Compound	Symmetry	System	Functional	Remark	Result
o-HfO₂	Pca2₁	Al_Hf-Sc_Hf associate, charge -1, spin 1/2, about C1 symmetry, nucleus: Hf with 7 O at 2.05 to 2.25 Å, 3.61 Å from the atom with the most spin	PBEsol on HSE06 geometries	this charge is never the stable one; the electron may be partly the host's own; the isotropic part lacks core polarization	A_iso(¹⁷⁷Hf) -8.47 MHz; axial part (A∥ − A_iso)/2 of the ¹⁷⁷Hf hyperfine tensor 0.22 MHz
Q³ α-cristobalite SiO₂(101) surface (4.9 SiOH nm⁻²)	-	band of the rock of CH3 bonded to C (mixed with the twist of CH2 bonded to C and Mo; the higher in wavenumber of 2 such; one mode per cell) at the reacting site after the step O-MoCl4* + BEt3 → O-MoEtCl3* + BEt2Cl (earlier: MoCl5 binds at O-H and loses Cl as HCl), 1.6 nm² surface cell	PBEsol	such values missed their lab check in r2SCAN+rVV10; the product may have lower forms	harm. freq. 1165 cm-1
gaseous Ta(CH2SiMe3)Cl4⁺	-	doublet, cation of: tetrachloro(trimethylsilylmethyl)tantalum	ωB97X-D3(BJ)	the ion is at best metastable	central atom–ligand distance d(Ta–C) 2.484 angstrom; central atom–ligand distance d(Ta–Cl) 2.236 angstrom; smallest carbon–tantalum–chlorine angle 79 deg; ∠(C–Ta–Cl)_max 174 deg; minimum Cl-Ta-Cl angle 96 deg; largest ∠Cl–Ta–Cl 121 deg
Ru(C6H6)(chd) adsorbed on Al-terminated RuAl(100) precovered with 1.2 chd per nm²	-	1.61 nm² cell, chd: 1,3-cyclohexadiene	optB88-vdW//rev-vdW-DF2	the same calculation in rev-vdW-DF2 missed its lab check on clean surfaces	adsorbate binding energy (negative = attractive) -0.94 eV; adsorption energy relative to that on the clean surface (positive = destabilized) -0.19 eV
α-Al₂O₃	-	Ca_Al-Zr_Al associate, charge +2, spin 1, about C1 symmetry, nucleus: O with 3 Al at 1.87 to 1.94 Å, 1 O at 2.13 Å and 1 Ca at 2.14 Å, 2.13 Å from the atom with the most spin	DD-PBE0 on HSE06 geometries	-	¹⁷O hyperfine coupling (Axx + Ayy + Azz)/3 -36.9 MHz; ¹⁷O dipolar hyperfine coupling T (A∥ = a_iso + 2T) -37.7 MHz; eQV_zz/h at the ¹⁷O nucleus -7.25 MHz; net spin within the atom's Voronoi cell 0.450 electrons
cubic Sc₂O₃	-	Mg_Sc, Sc site, CN = 6 (O), d_avg = 2.12 Å, M = 1 μB (q = 0), 0 μB (q = -1), metastable at q = -1	HISS	the same atoms are lower as another defect; such values missed their lab check	Franck–Condon relaxation energy in charge state 0 after a vertical transition from charge state -1 1.35 eV; dimensionless Huang–Rhys coupling constant S for the defect relaxing in charge state 0 from its charge -1 geometry 28; effective phonon energy at charge 0, 0/-1 configuration coordinate 44 meV; Franck–Condon relaxation energy in charge state -1 after a vertical transition from charge state 0 1.54 eV; dimensionless Huang–Rhys coupling constant S for the defect relaxing in charge state -1 from its charge 0 geometry 30; effective phonon energy at charge -1, 0/-1 configuration coordinate 47 meV
single Zn atom adsorbed on the pristine β-Si₃N₄(0001) surface	-	-	r2SCAN+rVV10	this method missed its lab check on barriers; a lower route may have been missed; the adatom is metastable, as it's lower once it enters or rearranges the surface; it may sink or react before it hops; it lies within the top layers, so is no ordinary adatom; relaxed in another spin state, of nearly the same energy; assumes that the spin changes freely along the path; the surface is metastable, as it has a lower form	lowest hopping diffusion barrier 1.524 eV
gas-phase dissociative electron attachment e⁻ + WCl5(OSiMe3) → WCl4(OSiMe3) + Cl⁻	-	-	ωB97M-V//ωB97X-D3(BJ)	not checked against measurements; far from the other functionals	thermochemical threshold Eth(0 K) -1.62 eV